crystal, space group, case, theory, computed band gap [eV], experiment
double perovskite Sr2AlTaO6, -, 5 GPa, HSE, 5.25, -
Li2O, P42/mnm, started as P42/mnm, HSE, 5.10, Li2O (Fm-3m): band gap 8.0 eV (single crystal)
Ti2BTe, "R-3m, #166", same cell size and shape as Hf2BTe, HSE, 0.00, -
MgZrNi2, "P4/mmm, #123", -, HSE, 0.00, -
TiMoN, "P4/nmm, #129", -, HSE, 0.00, -
SrCu3Ag2, P6/mmm, -, HSE, 0.00, -
Ga2NAs, P3m1, +0.5% biaxial strain in the (11-20) plane, HSE, 0.00, -
Fe2CoGe, "P4/mmm, #123", (100) in-plane biaxial strain of +1%, HISS, 0.00, -